Calculations on BaSrH3Cl (space group #12) with r²SCAN yield an atomic volume of 18.7 Å³ per atom. Calculations on Co2PdPt (space group #123) with LDA (VWN) yield a DOS within ~0.4 eV of E_F of 1.300 states/eV per atom, a spin polarization ratio near the Fermi energy of -64.12 % and a maximum local spin moment of 1.886 μ_B. With r²SCAN+rVV10, we obtain for Na2SrSnCl6 (space group R3) a m_e* of 1.27 m₀. Calculations on AlP (space group #136) (+1.5% equibiaxial strain in (100)) with HSE06 yield a calculated smallest valence-to-conduction band gap at the same k-point of 2.356 eV. In experiments on unstrained AlP (zincblende, F-43m), the smallest direct gap is 3.63 eV (4 K, optical). Calculations on CsHS3 (space group #4) with PET-OMat-S (machine-learned potential) yield a bulk modulus B_0 of 6 GPa. Calculations on gamma-MoC (space group #187) (under biaxial strain of +2% in the (0001) plane, other dimensions fixed) with HSE06 yield a DOS within ~0.2 eV of E_F of 0.165 states/eV per atom, an average v_F of 6.155 10⁵ m/s, a strain energy of 22.87 meV atom⁻¹ and a half-trace of the in-plane stress tensor (compression negative) of 17.17 GPa. Calculations on Ta2V4CN2 (space group #5) (constrained to the Ta2Nb4CN2 lattice) with r²SCAN yield a resistivity ρ at 300 K of 76.1 uOhm cm. With LDA, we obtain for La2HfZrO7 (space group #8) (at a pressure of 15 GPa) a calculated band gap of 3.01 eV. Calculations on HfTaCu (space group #129) with LDA (remark: doubtful: it includes the strain energy of another functional's geometry) yield a ΔE_f of 0.09 eV atom⁻¹. Calculations on CaYS2 (space group #123) with r²SCAN yield an ab-plane ρ × λ of 16.79 10⁻¹⁶ Ω m² and an out-of-plane (c-axis) ρλ product of 18.80 10⁻¹⁶ Ω m². With PBEsol, we obtain for YSc2Al3N6 (space group #164) an atomic volume of 10.2 Å³ per atom. With PBEsol, we obtain for AgZnVO4 (space group #82) (-0.8% equibiaxial strain in (100)) a lowest optical-branch frequency at the BZ center (negative for an imaginary mode) of 58.42 cm-1. Calculations on KAgH2F4 (space group I422) with LDA yield a calculated band gap of 2.39 eV. Calculations on La3AuGa2 (space group #123) with r²SCAN (remark: without LO-TO splitting) yield an ω_max(Γ) of 131 cm-1. With r²SCAN, we obtain for BeCdSe2 (space group #115) a unit cell dimension a of 3.916 Å, a lattice parameter c of 5.876 Å, a calculated density of 5.150 g/cm³, a mean nearest-neighbor separation of 2.374 Å, a shortest Cd nearest-neighbour distance of 2.626 Å and a largest Cd–ligand distance in the first coordination shell of 2.626 Å. Calculations on Hf2TiS6 (space group #12) with MACE-MPA-0+D3(BJ) (machine-learned potential) yield a ΔE_f of -1.59 eV atom⁻¹.